Simulation summary

| Crystal | System | Method | Remark | Result |
|---|---|---|---|---|
| TiO2(001) (anatase, hydroxylated, terminal OH at 4.7 nm⁻²) | Br atom (no bond to the surface; accepting 2 H bonds from O) of reacted HBr (split into Br (with no bond to the surface) and H (on O)), adsorbed at a surface density of 0.78 × 10¹⁴ per cm² | HSE06 ΔSCF on r²SCAN+rVV10 geometries | not checked against measurements; the real surface's full reconstruction is left out; other products may be lower | Br 3d5/2 core-electron binding energy shift (ΔCEBE) relative to Br bound to H in an isolated HBr molecule -4.58 eV |
| pristine TiN (100) facet | Br atom (bonded to Ti of the surface) of reacted SiBr4 (split into Br3Si (on Ti) and Br (on Ti)), adsorbed at a surface density of 0.86 × 10¹⁴ per cm² | RPBE ΔSCF on r²SCAN+rVV10 geometries | not checked against measurements; other products may be lower | ΔBE(Br 3d5/2) vs. Br bonded to Si in SiBr4(g) (adsorbate-free surface work function Φ added) -5.46 eV |
| monoclinic HfO2(-111) hydroxylated to 2.3 bridged and 2.3 terminal OH groups/nm² | Br atom (bonded to Si, and to Hf of the surface; one of 2 alike) of intact adsorbed SiBr4, adsorbed at a surface density of 0.76 × 10¹⁴ per cm² | r²SCAN ΔSCF on r²SCAN+rVV10 geometries | not checked against measurements; partly dissociated, with a bond stretched by over 18%; at best metastable, as a reacted form is lower | Br 3d5/2 core-electron binding energy shift (ΔCEBE) relative to Br bound to Si in an isolated SiBr4 molecule -2.45 eV; initial-state contribution to the Br 3d5/2 core-level shift relative to Br bonded to Si in gas-phase SiBr4 -1.01 eV; final-state relaxation contribution to the Br 3d5/2 chemical shift from bromine bonded to silicon in the free SiBr4 molecule -1.44 eV |
| hydroxylated α-Al2O3(1-102) (4.1 terminal OH/nm², 4.1 bridging OH/nm²) | Br atom (bonded to Al of the surface; accepting an H bond from O) of reacted HBr (split into Br (on Al) and H (on O)), adsorbed at a surface density of 0.82 × 10¹⁴ per cm² | PBEsol ΔSCF on r²SCAN+rVV10 geometries | not checked against measurements; other products may be lower | Br 3d5/2 core-electron binding energy shift (ΔCEBE) relative to Br bound to H in an isolated HBr molecule -3.63 eV |